Calculated properties

* monoclinic Gd$_2$SiO$_5$ (C2/c, No. 15): r2SCAN shifted to the HSE06 gap index of refraction along b at a wavelength of 589 nm 1.83, n (λ = 589 nm, E nearly ⊥ bc) 1.83, refractive index at 589 nm at 5° to the c axis 1.85; vs measured: Gd2SiO5 (P21/c): refractive index = 1.85 (298 K, Ce-activated)